Simulation summary

[PET-OMAD-S (machine-learned potential)] HgBe₂SeTe₂ (I4̄m2, no. 119): G_Hill = 27.25 GPa, E_VRH = 70.50 GPa, elastic tensor component C11 = 95.42 GPa, elastic tensor component C12 = 27.64 GPa, elastic tensor component C13 = 44.62 GPa, elastic tensor component C33 = 88.10 GPa
[PET-OMat-S (machine-learned potential)] bcc K: G_Hill = 1.68 GPa, E_VRH = 4.40 GPa, elastic tensor component C11 = 5.25 GPa, elastic tensor component C12 = 3.30 GPa, elastic tensor component C44 = 2.41 GPa, polycrystalline Poisson's ratio ν (Hill average) = 0.314; vs expt.: shear modulus = 1.3 GPa (bcc), Young's modulus = 3.53 GPa (bcc, 90 K), C11 = 3.7 GPa (bcc, single crystal, 298 K), C12 = 3.14 GPa (bcc, single crystal, 298 K), C44 = 1.9 GPa (cubic, single crystal, 298 K, adiabatic), Poisson's ratio = 0.35 (bcc, polycrystal, derived from measured elastic moduli)
[PET-OMAD-S (machine-learned potential)] In2Ga3Sc3N8 (Pm): G_Hill = 50.91 GPa, E_VRH = 136.8 GPa, polycrystalline Poisson's ratio ν (Hill average) = 0.343, polycrystalline longitudinal elastic wave velocity vl = 6.328 km/s, transverse wave speed cT in a polycrystalline solid = 3.091 km/s, θD from the mean sound velocity = 435.7 K
[PET-OMAD-S (machine-learned potential)] Sr₂Hf₂Pb₂Bi (Cc, no. 9): G_Hill = 16.07 GPa, E_VRH = 43.05 GPa, polycrystalline Poisson's ratio ν (Hill average) = 0.339, polycrystalline longitudinal elastic wave velocity vl = 2.651 km/s, transverse wave speed cT in a polycrystalline solid = 1.308 km/s, θD from the mean sound velocity = 142.0 K